| Compound | Case | Method | Result |
|---|---|---|---|
| gaseous BaF2 | - | PBE0-D3(BJ) | central-atom-to-ligand Ba-F distance 2.206 Å; IAO charge on the central Ba 1.95 e; Q_Bader of the central Ba 1.65 e |
| gaseous BaF2⁺ | doublet, cation of: barium difluoride | ωB97X-D3(BJ) | Ba(center)–F(ligand) distance 2.328 Å; F–Ba–F interatomic angle 49 deg |